When TaNbO4 [Cmmm] is calculated with PBEsol, the length of lattice vector a is 6.973 Å, the unit-cell parameter b is 6.977 Å, the c is 2.875 Å, the crystal density is 8.024 g/cm3 and the average nearest-neighbor distance ⟨dNN⟩ is 2.011 Å.
We ran r²SCAN+D3(BJ) on Ta2WMoS8 [Cm] and found that its length of lattice vector a is 25.07 Å, its unit-cell parameter b is 3.252 Å, its c is 5.643 Å, its crystal density is 6.652 g/cm3, its average nearest-neighbor distance ⟨dNN⟩ is 2.420 Å and its ∠(a, c) of the conventional cell is 102.9 deg.